Calculated properties

We ran optB88-vdW on rev-vdW-DF2 geometries on an ordered monolayer of the amine C12H27N (R-NH2 → RNH2*, R = dodecyl) on α-Al2O3 (surface orientation (0001), no adsorbates) (surface density 5.11 molecules per nm², 1 in each cell) (remark: this kind of calculation missed its lab check; such changes were mostly too negative) and found that its change in work function on coating (the step in the vacuum level, with no band bending) is -3.71 eV.